substitutional Ag on one Si site 3.1 Å below the Si-terminated C54-TiSi<sub>2</sub>(111) surface, indexed with a < b < c | RPBE on rescaled rev-vdW-DF2 geometries (remark: the same calculation in rev-vdW-DF2 missed its lab check on pure metals; the clean surface is partly reconstructed) | E<sub>sub</sub> (Ag replacing Si, solid Ag and Si as references) 1.73 eV | segregation energy E<sub>seg</sub> with respect to the same type of site at a depth of 4.4 Å (negative if this site is favoured) -0.22 eV
Cu(111) with one Cu atom 4.1 Å below the surface replaced by S | rev-vdW-DF2 (remark: this method missed its lab check on pure metals) | energy to replace one copper atom with sulfur, using gaseous H<sub>2</sub>S minus H<sub>2</sub> as the source and solid copper as the sink 0.53 eV